{"compound": "Ba2Pt2Al", "space_group": "R-3m", "method": "DFT-PBEsol", "remark": "without LO-TO splitting", "top zone-centre optical mode [cm-1]": 300}
{"compound": "CoPt3 intermetallic", "space_group": "P4/mmm", "method": "PET-OMat-S (machine-learned potential)", "remark": "without LO-TO splitting", "top zone-centre optical mode [cm-1]": 232}
{"compound": "potassium rhodium telluride (KRhTe2)", "space_group": "P-3m1", "method": "DFT-PBEsol", "remark": "without LO-TO splitting", "top zone-centre optical mode [cm-1]": 205}
{"compound": "Ag5In4 intermetallic", "space_group": "P-1", "method": "DFT-PBEsol", "remark": "without LO-TO splitting", "top zone-centre optical mode [cm-1]": 150}
{"compound": "Ir3RhIn4 intermetallic", "space_group": "I4/mmm", "method": "DFT-PBEsol", "remark": "without LO-TO splitting", "top zone-centre optical mode [cm-1]": 196}
{"compound": "TiTa2Ru4Al intermetallic", "space_group": "P4/mmm", "method": "PET-MAD-S 1.6 (machine-learned potential)", "remark": "without LO-TO splitting", "top zone-centre optical mode [cm-1]": 349}
{"compound": "La3ScZn4 intermetallic", "space_group": "P4/mmm", "method": "PET-MAD-S 1.6 (machine-learned potential)", "remark": "without LO-TO splitting", "top zone-centre optical mode [cm-1]": 179}
{"compound": "TaPd8 intermetallic", "space_group": "I4/mmm", "method": "PET-MAD-S 1.6 (machine-learned potential)", "remark": "without LO-TO splitting", "top zone-centre optical mode [cm-1]": 203}
{"compound": "BaIrAs2", "space_group": "Cmcm", "method": "DFT-PBEsol", "remark": "without LO-TO splitting", "top zone-centre optical mode [cm-1]": 230}
{"compound": "CuGaSn intermetallic", "space_group": "R-3m", "method": "PET-OMAD-S (machine-learned potential)", "remark": "without LO-TO splitting", "top zone-centre optical mode [cm-1]": 183}
{"compound": "Ti4CSb2", "space_group": "I4/mmm", "method": "DFT-PBEsol", "remark": "without LO-TO splitting", "top zone-centre optical mode [cm-1]": 716}
{"compound": "Mg4Pt5Al", "space_group": "P4/mmm", "method": "DFT-PBEsol", "remark": "without LO-TO splitting", "top zone-centre optical mode [cm-1]": 351}
{"compound": "FeZn2 intermetallic", "space_group": "Cmcm", "method": "SevenNet-l3i5 (machine-learned potential)", "remark": "without LO-TO splitting", "top zone-centre optical mode [cm-1]": 246}
{"compound": "PdAu4In intermetallic", "space_group": "C2/m", "method": "PET-MAD-S 1.6 (machine-learned potential)", "remark": "without LO-TO splitting", "top zone-centre optical mode [cm-1]": 144}
{"compound": "CoNi5Cu4 intermetallic", "space_group": "P4/mmm", "method": "MACE-MPA-0 (machine-learned potential)", "remark": "without LO-TO splitting", "top zone-centre optical mode [cm-1]": 258}
{"compound": "LaAuAsH", "space_group": "P3m1", "method": "PET-OMat-S (machine-learned potential)", "remark": "without LO-TO splitting", "top zone-centre optical mode [cm-1]": 1274}
{"compound": "ZrTa2SiC4", "space_group": "P3m1", "method": "PET-OMat-S (machine-learned potential)", "remark": "without LO-TO splitting", "top zone-centre optical mode [cm-1]": 711}
{"compound": "rubidium potassium iodide (RbK2I3)", "space_group": "Immm", "method": "DFT-PBEsol", "remark": "without LO-TO splitting", "top zone-centre optical mode [cm-1]": 108}
{"compound": "HT-TiPtGe", "method": "DFT-PBEsol", "remark": "without LO-TO splitting", "top zone-centre optical mode [cm-1]": 305}
{"compound": "LaIr4Ge6", "space_group": "I-42m", "method": "DFT-PBEsol", "remark": "without LO-TO splitting", "top zone-centre optical mode [cm-1]": 297}
{"compound": "rubidium potassium copper antimonide (RbK4CuSb2)", "space_group": "R-3m", "method": "SevenNet-l3i5 (machine-learned potential)", "remark": "without LO-TO splitting", "top zone-centre optical mode [cm-1]": 258}
{"compound": "Mg2Pb3S4Se", "space_group": "R-3m", "method": "DFT-PBEsol", "remark": "without LO-TO splitting", "top zone-centre optical mode [cm-1]": 310}
{"compound": "ScRuCoP2", "space_group": "I-4m2", "method": "MACE-MPA-0 (machine-learned potential)", "remark": "without LO-TO splitting", "top zone-centre optical mode [cm-1]": 427}
{"compound": "Ga2Te5 (digallium pentatelluride)", "space_group": "Cmc21", "method": "rVV10", "remark": "without LO-TO splitting", "top zone-centre optical mode [cm-1]": 226}
{"compound": "hafnium vanadium indium carbide (HfV3In2C2)", "space_group": "P3m1", "method": "DFT-PBEsol", "remark": "without LO-TO splitting", "top zone-centre optical mode [cm-1]": 680}
{"compound": "MgSiPAs", "space_group": "Cc", "method": "SevenNet-l3i5 (machine-learned potential)", "remark": "without LO-TO splitting", "top zone-centre optical mode [cm-1]": 439}
{"compound": "RhNi3 intermetallic", "space_group": "I4/mmm", "method": "SevenNet-l3i5 (machine-learned potential)", "remark": "without LO-TO splitting", "top zone-centre optical mode [cm-1]": 260}
{"compound": "AgCu7 intermetallic", "space_group": "I4/mmm", "method": "DFT-PBEsol", "remark": "without LO-TO splitting", "top zone-centre optical mode [cm-1]": 249}
{"compound": "VIr8Ni2 intermetallic", "space_group": "C2/m", "method": "DFT-PBEsol", "remark": "without LO-TO splitting", "top zone-centre optical mode [cm-1]": 245}
{"compound": "tantalum niobium tungsten carbide (Ta2NbWC2)", "space_group": "P3m1", "method": "PET-OMat-S (machine-learned potential)", "remark": "without LO-TO splitting", "top zone-centre optical mode [cm-1]": 640}
{"compound": "TaCo2Ni intermetallic", "space_group": "R-3m", "method": "MACE-MPA-0 (machine-learned potential)", "remark": "without LO-TO splitting", "top zone-centre optical mode [cm-1]": 271}
{"compound": "Ca3SiO4Br2", "space_group": "P-1", "method": "MACE-MPA-0 (machine-learned potential)", "remark": "without LO-TO splitting", "top zone-centre optical mode [cm-1]": 919}